First-principles data

CuK4RbSb2 [R-3m, rhombohedral] by PBEsol+D3 -> ΔH<sub>f</sub> -0.38 eV atom⁻¹
NiVSb<sub>2</sub> [P6<sub>3</sub>/mmc, hexagonal] by MACE-MPA-0 (machine-learned potential) -> ΔH<sub>f</sub> -0.03 eV atom⁻¹
Ti<sub>2</sub>WGe<sub>2</sub> [P4/mbm, tetragonal] by DFT-PBEsol -> ΔH<sub>f</sub> -0.55 eV atom⁻¹
Cs<sub>4</sub>MgCdPb<sub>2</sub> [C2/m, monoclinic] by r2SCAN+rVV10 (remark: doubtful: it includes the strain energy of another functional's geometry) -> ΔH<sub>f</sub> -0.25 eV atom⁻¹
SrPtPb [P6<sub>3</sub>/mmc, hexagonal] by hybrid DFT (HSE06) (remark: doubtful: it includes the strain energy of another functional's geometry) -> ΔH<sub>f</sub> -0.70 eV atom⁻¹
Y3CuAg2Mg3 [P-62m] by DFT-PBEsol -> ΔH<sub>f</sub> -0.26 eV atom⁻¹
Ga<sub>7</sub>PAs<sub>4</sub>Sb<sub>2</sub> [R3m, rhombohedral] by BEEF-vdW -> ΔH<sub>f</sub> -0.27 eV atom⁻¹
Y<sub>5</sub>S<sub>7</sub> [C2/m, monoclinic] by r2SCAN+D3(BJ) (remark: doubtful: it includes the strain energy of another functional's geometry) -> ΔH<sub>f</sub> -2.52 eV atom⁻¹
AlMnPd<sub>6</sub> [P4/mmm, tetragonal] by DFT-PBEsol -> ΔH<sub>f</sub> -0.41 eV atom⁻¹
ScPd<sub>2</sub>Cd [Fm-3m, cubic] by revTPSS -> ΔH<sub>f</sub> -0.71 eV atom⁻¹
arsenic pentasulfide (As<sub>2</sub>S<sub>5</sub>) [C2/m, monoclinic] by rev-vdW-DF2 (remark: doubtful: the reference from which the result counts may be unsound) -> ΔH<sub>f</sub> -0.08 eV atom⁻¹; vs measured: As2S5 (phase not stated): formation enthalpy -146 kJ/mol (298 K)
Al4AgPtSc2 [Amm2, orthorhombic] by DFT (r2SCAN) -> ΔH<sub>f</sub> -0.72 eV atom⁻¹
CaCe<sub>2</sub>O<sub>4</sub> [Fd-3m, cubic] by DFT-PBEsol -> ΔH<sub>f</sub> -3.14 eV atom⁻¹
La<sub>2</sub>MoO<sub>6</sub> [I-42m, tetragonal] by rMS-RPBEl -> ΔH<sub>f</sub> -2.78 eV atom⁻¹
Re3S4Se2 [P3m1] by vdW-DF2 (remark: doubtful: it includes the strain energy of another functional's geometry) -> ΔH<sub>f</sub> -0.15 eV atom⁻¹
InSbTe<sub>3</sub> [Cmc2<sub>1</sub>, orthorhombic] by PET-MAD-S 1.6 (machine-learned potential) (remark: doubtful: it includes the strain energy of another functional's geometry) -> ΔH<sub>f</sub> -0.27 eV atom⁻¹